Simulation summary

Calculations on Br substituting for O (site 2 of 2) in La3BiO6 [R-3] (1 in 24) with DFT-PBEsol yield a cell spin magnetic moment of 1 μ_B and a largest on-site spin moment of 0.133 μ_B.

Calculations on bismuth incorporated on the vanadium sublattice (site 1 of 3) in S8V5 [C2/m] (1 in 10) with r2SCAN+D3(BJ) (remark: doubtful: it includes the strain energy of another functional's geometry) yield a substitution energy of 2.53 eV.

Calculations on the (11-20) surface of Ti4TaRu3Cu2 [R3m] (4.3 Å film) with DFT-HSE06 (remark: doubtful: it includes the strain energy of another functional's geometry) yield a specific surface energy of 2.19 J/m2.

With DFT-PBEsol, we obtain for a slab cut parallel to the (100) plane of Ge2Mn2Zr (about 8 Å thick (on the ordered crystal's own axes), with Ni for the outermost Mn) an electron work function of 4.32 eV.

Calculations on the (11-20) surface of Cd3Hg2SeTe4 [R3m] (9.1 Å film) with r2SCAN+D3(BJ)-ATM yield an E_vac − E_VBM of 5.42 eV.

Calculations on a neutral carbon interstitial in PtZn7 [Fm-3m] (32-atom cell) with DFT-HSE06 yield a mean density of states in a window of roughly ±0.4 eV centred on EF of 0.233 states/eV per atom.

Calculations on a neutral Se-on-Cl antisite in Ni3Se4O10Cl2 [C2/m] (38-atom cell) with PBEsol+DMFT (remark: not the ground state) yield a largest local d moment surviving at long times in the paramagnet of 1.877 μ_B and a maximum equal-time d-shell moment of 1.912 μ_B.

With WC, we obtain for CaPb4Se3Te2 [Cm] a calculated band-gap energy of 0.89 eV.

Calculations on HfTiV10 [C2/m] with SOGGA yield a volume per atom of 13.9 Å³ per atom.

With DFT-PBEsol, we obtain for the RuTa8(1 1 0) surface [I4/mmm] (20.7 Å film) a mean density of states in a window of roughly ±0.2 eV centred on EF of 0.994 states/eV per atom.

With DFT-PBEsol, we obtain for Cr4ZnC2P [P-6m2] a mean density of states in a window of roughly ±0.2 eV centred on EF of 0.766 states/eV per atom, a Hill shear modulus of 120.6 GPa, a Hill-averaged Young's modulus of 304.1 GPa, a single-crystal elastic constant C11 of 363.3 GPa, a single-crystal elastic constant C12 of 100.2 GPa and a single-crystal elastic constant C13 of 158.7 GPa.

With r2SCAN+D3(BJ), we obtain for a two-dimensional crystal of Nb2S6Se4Sn3 [Cm] (1 layer) a cleaving energy of 0.32 J/m2.

With DFT-r2SCAN, we obtain for the KNaO6Ru2(0 0 1) surface [C2/c] (3.4 Å film) (remark: not the ground state; doubtful) a specific surface energy of 0.35 J/m2.

Calculations on fluorine incorporated on the oxygen sublattice in NiO3Ti [R3c] (1 in 24) with DFT-PBEsol (remark: not the ground state) yield a cell spin magnetic moment of 15 μ_B and a largest on-site spin moment of 1.487 μ_B.

Calculations on bismuth incorporated on the tellurium sublattice in MoS7TeW3 [P3m1] (1 in 4) with rVV10 yield a calculated E_gap (HOMO-LUMO) of 0.000 eV.

With DFT (LDA), we obtain for the (010) surface of Cu2HgGeSSe3 [Cm] (16.1 Å film) an electron affinity (EA) of 5.13 eV.